DFT results

Compound	Symmetry	Case	Functional	Remark	Result
h-BN	P63/mmc	Be on B's site, at the measured lattice, charge 0, spin 1/2, about C2v symmetry, nucleus: N with 3 B at 1.44 to 1.47 Å, 4.45 Å from the atom with the most spin	DD-PBE0 on HSE06 geometries	the sign means little, as η is near 1	¹⁴N nuclear quadrupole coupling constant 0.27 MHz
GaN	-	interstitial molybdenum (Mo_i), charge +2, spin 1, about Cs symmetry, nucleus: N with 3 Ga at 1.93 to 1.96 Å and 1 Mo at 2.08 Å, 2.08 Å from the atom with the most spin	r²SCAN on HSE06 geometries	-	¹⁴N nuclear quadrupole coupling constant -1.42 MHz; spin-up minus spin-down electron count in the atom's Voronoi cell 0.153 electrons
AlN	-	carbon–hafnium complex (C_N–Hf_Al), charge -1, spin 1/2, about Cs symmetry, nucleus: N with 4 Al at 1.85 to 1.91 Å, 3.6 Å from the atom with the most spin	r²SCAN on HSE06 geometries	-	¹⁴N nuclear quadrupole coupling constant -0.22 MHz; spin-up minus spin-down electron count in the atom's Voronoi cell 0.070 electrons